Simulation summary

According to r2SCAN, Hg substituting for In in In2Al2As3P (Fmm2) (10% Hg) has a lattice parameter a of 8.188 Å, a lattice constant b of 8.250 Å, a cell length c of 11.74 Å, a doped-site bond distance d<sub>avg</sub>, averaged over the 4 nearest neighbours of 2.609 Å and a ΔV<sub>atom</sub>/V<sub>atom</sub> of -0.138 %.
According to PBEsol, R-Nb<sub>2</sub>O<sub>5</sub> (C2/m, no. 12) has a lattice parameter a of 12.87 Å, a lattice constant b of 3.818 Å and a cell length c of 3.949 Å.